Calculated properties

Calculations on Zr3Ag5 (space group P4/mmm) with PET-MAD-S 1.6 (machine-learned potential) (remark: doubtful: it relaxed to a cell whose proportions differ from the given one's by over 8%) yield a stiffness matrix element C11 of 100.1 GPa, a stiffness matrix element C12 of 102.4 GPa, a stiffness matrix element C13 of 78.35 GPa, a stiffness matrix element C33 of 121.0 GPa and a stiffness matrix element C44 of 53.20 GPa.

With r²SCAN, we obtain for Pt<sub>3</sub>Yb (space group No. 221) a stiffness matrix element C11 of 251.9 GPa, a stiffness matrix element C12 of 147.7 GPa and a stiffness matrix element C44 of 82.58 GPa.

Calculations on CoCs<sub>3</sub>H<sub>6</sub> (space group No. 225) with SevenNet-0+D3(BJ) (machine-learned potential) yield a stiffness matrix element C11 of 19.05 GPa, a stiffness matrix element C12 of 11.43 GPa and a stiffness matrix element C44 of -23.78 GPa.